Calculated properties

Compound; Space group; Case; Functional; Remark; Result
WMo3S8; P-6m2; Re substituting for Mo (site 2 of 2), 16.7% Re; PBE+D3(BJ); -; "cell length a 3.150 angstrom; lattice parameter c 24.07 angstrom; average distance from the dopant site to its 6 nearest neighbors 2.393 angstrom; volume change per atom -0.343 %"
Ga2AlPAs2(0 1 0) surface; Imm2; film thickness 5.9 Å; PET-OMAD-S (machine-learned potential); -; surface energy 0.68 J m⁻²
ordered Cd0.5Zn0.5Cl2; C2/m; -; revPBE+D3(BJ); -; calculated Eg^dir 3.982 eV
Co2NiCu; I4/mmm; (100) surface, 5.1 Å film; PBE; -; "electronic density of states near the Fermi level (within about 0.2 eV) 1.343 states/eV per atom; spin polarization ratio near the Fermi energy -71.83 %; largest atomic spin magnetic moment 1.860 μB"
ScGeSbTe4; R3m; Li-for-Ge substitution (Li(Ge)), 1 of 4 replaced; rev-vdW-DF2; -; "cell length a 4.175 angstrom; lattice parameter c 40.94 angstrom; average distance from the dopant site to its 6 nearest neighbors 2.929 angstrom; volume change per atom -1.271 %"
Hg3Zn2SeTe4(11-20) surface; R3m; film thickness 6.6 Å; LDA; -; ionization energy 5.25 eV
AgBiCrMoO8; I-4; -; PBE+U; -; electron effective mass 1.87 m0
WSSe; Cm; 2D form, number of layers: 2; HSE06@PBE; doubtful; EA 3.69 eV